Computed values

Q: What does PBEsol give for Cl diffusion along the Σ17 (530)[001] symmetric tilt grain boundary in bcc Mo (remark: the same calculation in r2SCAN missed its lab check)?
A: The segregation energy from its most stable site in bulk Mo (negative if bound) is -1.70 eV.

Task: estimate the RPBE result for F diffusion along the coincidence-site-lattice interface between Mo(110) and Ti-terminated TiN(111) (matched at 14:13 surface cells, rotated by 0.8°, TiN strained by 0.2% and -2.7%) (remark: the same calculation in r2SCAN missed its lab check; an idealized interface).
Answer: segregation energy from its most stable site in bulk Mo (negative if bound) -2.57 eV